Computed values

crystal, symmetry, functional, "m*_DOS,e [mₑ]", smallest splitting between the lowest and next conduction bands near the conduction band minimum [eV], effective electron mass m_n* in the direction of lowest mass [mₑ], electron effective mass in the heaviest direction [mₑ], energy separation to the next conduction band at the CBM [eV], hole DOS mass [mₑ]
Hg2BO3, P-1, r2SCAN+D4, 1.21, 0.45, 0.31, 1.55, 0.68, 2.89